Simulation summary

Compound & Symmetry & Case & Method & Remark & Result & experiment \\
\hline
ilmenite-type magnesium metasilicate & - & $\mathrm{Br_{O}}$ defect, dopant: Br, 2.38% & r2SCAN & doubtful: the cell isn't fully relaxed & total spin moment per cell 1 Bohr magnetons; highest spin magnetic moment among all atomic sites 0.181 Bohr magnetons & - \\
MgYCu$_{4}$ & #216 & $\mathrm{Y_{Mg}}^{×}$ defect, supercell of 24 atoms & r2SCAN & - & N(E) within ~0.4 eV of E$_{F}$ 0.508 states/eV per atom & - \\
Zr$_{2}$TiCo$_{2}$Si$_{3}$ & #36 & - & r2SCAN & - & atomic volume 15 Å³ per atom & - \\
CoAl & P213 & - & HSE06 & - & E$_{form}$ -0.2 eV per atom & CoAl (CsCl type, Pm-3m): formation enthalpy -26.4 kcal/mol, or -0.572 eV/atom \\
NaAg$_{2}$Cl$_{3}$ & #139 & (100) surface plane, 3.9 Å thick & HSE06 & - & E$_{vac}$ − E$_{CBM}$ 3.1 eV & - \\
Co3PtCu5 & Fmm2 & - & MACE-MPA-0 (machine-learned potential) & - & polycrystalline shear wave velocity 2.469 km/s; Θ$_{D}$ (elastic) 358.6 K & - \\
MgSc$_{3}$N & #1 & $\mathrm{As_{N}}$ defect (site 2 of 2), 1/6 substitution & OFR2 & - & N(E) within ~0.4 eV of E$_{F}$ 0.934 states/eV per atom & - \\
chalcopyrite ZnGeSb$_{2}$ & #122 & $\mathrm{Al_{Zn}}$ defect, 1/8 substitution & r2SCAN & - & a-axis length 6.153 Å; c 12.19 Å; average distance from the impurity site to the 4 nearest atoms 2.689 Å; atomic volume change ΔΩ/Ω$_{0}$ 1.341 % & - \\
SbIn$_{3}$S$_{6}$ & #11 & - & r2SCAN & - & E$_{form}$ -0.6 eV per atom & - \\
CaCuAl & I4/mmm & (100) surface, 4.3 Å film & PBEsol & - & N(E) within ~0.2 eV of E$_{F}$ 0.756 states/eV per atom & - \\
Ti5Ge2Si & Fmmm & In substituting for Si, 1 in 4 & r2SCAN & - & substitutional energy 1.5 eV & - \\
Ti$_{4}$InGeN$_{2}$ & #187 & $\mathrm{O_{N}}$ defect, 1/8 substitution & r2SCAN+rVV10 & - & substitutional energy -0.9 eV & - \\
Zr$_{2}$Ni$_{3}$CuGa$_{2}$ & #156 & (11$\bar{2}$0) surface plane, 10.2 Å thick & r2SCAN+rVV10 & - & N(E) within ~0.2 eV of E$_{F}$ 0.685 states/eV per atom & - \\
RuAl$_{5}$ & #140 & $\mathrm{Pt_{Ru}}$ defect, 1/8 substitution & rev-vdW-DF2 & doubtful: it includes the strain energy of another functional's geometry & substitutional energy -1.1 eV & - \\
AgCdInS$_{3}$ & #8 & (010) surface plane, 8.1 Å thick & PET-OMat-S (machine-learned potential) & - & γ$_{surf}$ 0.3 J/m² & - \\
Ru$_{2}$PtGa$_{3}$ & #65 & - & PBEsol & without LO-TO splitting & highest-frequency Γ mode without LO–TO splitting 246 cm^-1 & - \\